DFT results

gas-phase dissociative ionization e⁻ + SiI(OMe) → SiI + OCH3⁺ (rearranged) + 2 e⁻ / CCSD(T)//ωB97X-D3(BJ) (remark: not checked against measurements) / thermochemical threshold energy at 0 K 11.82 eV
gaseous BI2, name: boron diiodide / CCSD(T)//ωB97X-D3(BJ) (remark: not checked against measurements; spin-contaminated) / vertical electron affinity 1.01 eV
gas-phase dissociation Rh(EtCp)(C2H4)2 → Rh(EtCp)(C2H4) + C2H4 / PBE0-D3(BJ)//ωB97X-D3(BJ) (remark: not checked against measurements) / bond dissociation energy at 0 K 1.71 eV
tetragonal P42/nmc ZrO2 with C substituting 6.25% of the cations, relaxed lattice parameters and positions (zero stress), one Zr30C2O64 SQS, no configurational averaging / DFT-LDA (remark: not checked against measurements; the tetragonal cell is distorted, and is tetragonal only on average) / mean optical permittivity 5.34
amorphous Ga-Zn mixed oxide with a molar Ga-to-Zn ratio of 5:1, Zn atom (bonded to 4 O; 3.53 Å from the defect) at an O vacancy holding one H (charge -1; as H on metal; the missing O was bonded to 3 Ga; nearest metals Ga at 1.3 Å, Ga at 2.0 Å, Ga at 2.4 Å, Ga at 3.0 Å and Ga at 3.5 Å) / HSE06 on r2SCAN geometries (remark: such values missed their lab check; a learned potential made the glass; metals trap two of the electrons, and in HSE06 such forms are almost never as stable as charge +1) / quadrupole coupling C_Q of ⁶⁷Zn 22.2 MHz
a-HfO2 with a surface OH coverage of 6.7 per nm², dichlorobis(cyclopentadienyl)hafnium adsorbed, in-plane cell area 1.19 nm² / optB88-vdW//r2SCAN+rVV10 (remark: not checked against measurements; one patch of a glass that a learned potential made) / molecular adsorption energy (negative if bound) -1.50 eV
amorphous Al2O3 with 7.2 OH per nm², C atom (bonded to 2 H and 2 C; C-C 1.48 to 1.52 Å) of intact adsorbed butanal, coverage 0.90 per nm² / r2SCAN+rVV10 (remark: one small patch, and a learned potential made the glass; the surface is metastable, as it has a lower form) / bond length C-H 1.10 Å / height above the adsorbate-free surface's top heavy atom 2.0 Å
perovskite SrTiO3:La,Al (1 La_Sr + 1 Al_Ti per 4 f.u.), epitaxial (111) film at a biaxial strain of 0%, most stable of the arrangements tested, P1 structure / r2SCAN+rVV10 (remark: not checked against measurements; for one orientation of the dopants) / mean bond length of Al 1.917 Å / shortest bond of Al 1.909 Å / effective coordination number of Al 6 / largest displacement of Al from its ideal site 0.00 Å / largest displacement of O from its ideal site 0.32 Å
Sc–Ta pair (neutral atoms, isolated), lowest-energy state found, separate α and β spatial orbitals / scalar-relativistic r2SCAN / expectation value of S² (2.2 Å apart) 2.06
Si, platinum–sodium defect pair (Pt_Si–Na_i), net magnetization 1 μB (q = 0), 0 μB (q = -1) / HISS (remark: the spin is unsure) / mass-weighted displacement ΔQ between the charge states (0/-1) 1.84 amu^½ Å / largest displacement of an atom between the charge states (0/-1) 0.11 Å
one adsorbed Pt atom on an Ru(0001) substrate / GGA-PBEsol (remark: the same calculation in r2SCAN+rVV10 missed its lab check on barriers) / hopping diffusion barrier in the easiest direction 0.274 eV
bare rutile TiO2(110), etch step *OH + *OH → *O + H2O(g) (H2O forming from OH and a neighbouring OH; once the site has reacted with 2 HBr), 1.15 nm² cell / transition-state theory on rev-vdW-DF2//r2SCAN+rVV10 (remark: not checked against measurements; sensitive to the slab's thickness; the initial surface may have a lower form; the products lie above the transition state) / log10 of the rate constant of crossing the barrier in s⁻¹ (25 °C) -7.4 / log10 of the rate constant of crossing the barrier in s⁻¹ (250 °C) 1.4 / log10 of the rate constant of crossing the barrier in s⁻¹ (600 °C) 6.0
C on Si's site near the interface of nitrided SiO2 on the polar faces of 4H-SiC, 5.8 Å into the 4H-SiC from interface 1, the Si face, (0001), of 4H-SiC against nitrided SiO2, at a site bonded to 4 C / r²SCAN (remark: one site in one model; the same calculation in HSE06 missed its lab check) / effective correlation energy U (charge 0) 3.23 eV / effective correlation energy U (charge -1) 0.01 eV
gas-phase ion-pair formation e⁻ + GeMe2I2 → GeMe2I⁺ + I⁻ + e⁻ / ωB97M-V//ωB97X-D3(BJ) (remark: not checked against measurements) / thermochemical threshold energy at 0 K 6.67 eV
hydroxyl-covered (111) facet of bixbyite-structured In2O3 carrying 3.4 bridged OH groups per square nanometer, after taking up 1.1 HF per square nanometer, 1.78 nm² slab cell / HSE06//r2SCAN+rVV10 (remark: a rebuilt layer, which a real surface needn't reach) / highest occupied level of the slab's upper half (relative to vacuum) -7.01 eV / lowest unoccupied level of the slab's upper half (relative to vacuum) -4.28 eV
gas-phase ion-pair formation e⁻ + Hf(MeCp) → Hf⁺ + MeCp⁻ + e⁻ / ωB97M-V//ωB97X-D3(BJ) (remark: not checked against measurements; spin-contaminated; an atom's spin-orbit lowering may be too small) / thermochemical threshold energy at 0 K 9.00 eV